[LDA] Ba2AuIn3 in Cm: calculated E_gap = 0.00 eV
[DD-r2SCANH] K2ZnGeCl6 in R3: calculated E_gap = 6.94 eV